YCoGe(0 0 1) slab (space group Pnma, orthorhombic), Y termination above Ge / r2SCAN meta-GGA / E_surf: 1.71 J/m2
SrRuO3(1 0 1) slab (space group I4/mcm, tetragonal), SrO termination above O and, on the other side, O termination above Ru / r2SCAN meta-GGA / average surface energy: 1.64 J/m2 / average isotropic surface stress (positive = tensile): 0.6 N/m
Y2(CN2)3 (space group R-3c), (10-11) surface, ending in CN2 over N / r2SCAN meta-GGA / occupied surface-state level above the bulk VBM: 0.93 eV / isotropic part of the surface stress tensor (positive for tension): 0.3 N/m
SnO (space group Pmn21, orthorhombic), F_O, in the growth limit that most favours this defect / r2SCAN+rVV10 with HSE06 band edges / formation energy (charge +1, Fermi level at VBM): -0.63 eV / formation energy (charge -1, Fermi level at VBM): 2.88 eV
Ag2CdSiS4(1 1 0) slab (space group Pmn21, orthorhombic), Cd termination above S, from the bulk band edges / HSE06 hybrid DFT / EA: 3.82 eV
GdScCl6 (space group C2, monoclinic) / HSE06 hybrid DFT / calculated single-layer band gap: 5.68 eV
FeCo10B3 (space group Fm-3m, cubic), cobalt–iron anti-site defect pair, charge: 0 / r2SCAN meta-GGA / total energy change on exchanging the positions of two nearby atoms: 0.05 eV
In2MoO4(TeO3)2 (space group P21/c), Sn on In's site, site 4e at 0.18 0.74 0.13 / r2SCAN+rVV10 with HSE06 band edges / zero-phonon energy for hole capture at a centre of charge 0: 2.94 eV / lattice relaxation energy for hole capture by the 0 charge state: 0.96 eV / mean phonon energy ħω for hole capture at q = 0: 63 meV / classical nonradiative hole-trapping barrier (defect charge 0 before capture): 1.03 eV / emission peak energy for radiative hole capture in charge state 0: 1.98 eV / emission linewidth at 300 K for hole capture by the 0 charge state: 0.63 eV
Sr3Al2P4(1 1 0) slab (space group C2/c, monoclinic), Sr termination above P, from the bulk band edges / r2SCAN meta-GGA / ionization potential: 3.30 eV
YNiGa4(1 1 2) slab (space group Cmcm, orthorhombic), Ga termination above Ni / r2SCAN meta-GGA / E_surf: 1.07 J/m2
YAsS4 (space group P-1, triclinic) / r2SCAN+rVV10 / V/N: 24.5 Å³/atom
EuPd2Si2(1 0 1) slab (space group I4/mmm, tetragonal), Eu termination above Pd / r2SCAN meta-GGA / WF: 2.05 eV